First-principles data

With r2SCAN+SOC, we obtain for LaYAsSb (R3m) (remark: doubtful: it includes the strain energy of another functional's geometry) a formation energy of -1.64 eV per atom.

With DFT-r2SCAN, we obtain for La2SnO (P4/nmm) a formation energy of -2.09 eV per atom.

With MS1, we obtain for Rh4InSn6 (I-42m) (remark: doubtful: it includes the strain energy of another functional's geometry) a formation energy of -0.45 eV per atom.

With DFT-PBEsol, we obtain for GaAl4As2Sb3 (I-4m2) a formation energy of -0.19 eV per atom.

With WC, we obtain for Co6HfGe4 (P-6m2) (remark: doubtful: it includes the strain energy of another functional's geometry) a formation energy of -0.30 eV per atom.

With rev-vdW-DF2, we obtain for GeBiSbTe4 (Pm) a formation energy of -0.14 eV per atom.

With DFT (LDA), we obtain for Pd6CuAl2 (Fmmm) (remark: doubtful: it includes the strain energy of another functional's geometry) a formation energy of -0.61 eV per atom.

With DFT-PBEsol, we obtain for Ba2Ca2Sn2As3P (Cm) a formation energy of -0.87 eV per atom.

Calculations on TaW6 (R-3) with DFT-r2SCAN yield a formation energy of -0.05 eV per atom.

Calculations on Co3CuAl4 (P4/mmm) with r2SCAN+rVV10 yield a formation energy of -0.46 eV per atom.

Calculations on BeHg2Te3 (P3m1) with DFT-PBEsol yield a formation energy of -0.13 eV per atom.

Calculations on InGeTe3 (P-31m) with r2SCAN+D3(BJ) yield a formation energy of -0.27 eV per atom.

Calculations on InGaAlN3 (Cc) with MACE-MPA-0 (machine-learned potential) yield a formation energy of -0.65 eV per atom.

Calculations on Mn3Ni (P63/mmc) with DFT (LDA) (remark: doubtful: it includes the strain energy of another functional's geometry) yield a formation energy of -0.10 eV per atom.

With DFT-HSE06, we obtain for BaMg5Pt2 (Immm) (remark: doubtful: it includes the strain energy of another functional's geometry) a formation energy of -0.63 eV per atom.

With DFT-HSE06, we obtain for Ti3Cu2Al4 (C2/m) (remark: doubtful: it includes the strain energy of another functional's geometry) a formation energy of -0.37 eV per atom.

With mBEEF, we obtain for MnRh2Pd6 (C2/m) (remark: not the ground state; doubtful: it includes the strain energy of another functional's geometry) a formation energy of -0.10 eV per atom.

With DFT-r2SCAN, we obtain for CsHg2TlTe2Se2 (C2) a formation energy of -0.48 eV per atom.

Calculations on SrPtAs (P-6m2) with MACE-MPA-0 (machine-learned potential) yield a formation energy of -1.03 eV per atom.

With rVV10, we obtain for Zr2TaSeS4Te (Cm) a formation energy of -1.27 eV per atom.

With DFT-HSE06, we obtain for La2Pd5Pt3Al6 (Pm) (remark: doubtful: it includes the strain energy of another functional's geometry) a formation energy of -1.09 eV per atom.

With DFT-HSE06, we obtain for LiAl2In3S4Se4 (P-4) a formation energy of -0.91 eV per atom.

With r2SCAN+rVV10, we obtain for Cu10Sn3 (P63/m) a formation energy of 0.01 eV per atom.

With rVV10, we obtain for Pt2S3Se (Cm) a formation energy of -0.44 eV per atom.

With r2SCAN+rVV10, we obtain for In2ZrF6 (P-3m1) a formation energy of -3.04 eV per atom.

Calculations on HfZr2N (Immm) with DFT-r2SCAN yield a formation energy of -1.02 eV per atom.

Calculations on NaGeSb (P63mc) with DFT-PBEsol yield a formation energy of -0.17 eV per atom.

With optB86b-vdW, we obtain for Sc3Au2Al3Zn (Cm) (remark: doubtful: it includes the strain energy of another functional's geometry) a formation energy of -0.65 eV per atom.

Calculations on Cu4As (I4/m) with N12 yield a formation energy of -0.03 eV per atom.

With rVV10, we obtain for ordered WSe0.5Te1.5 (Pmc21) a formation energy of -0.08 eV per atom.

Calculations on Co4PdPt5Ni2 (P1) with DFT-r2SCAN yield a formation energy of -0.07 eV per atom.

Calculations on W2PdPt5 (C222) with DFT-r2SCAN yield a formation energy of -0.22 eV per atom.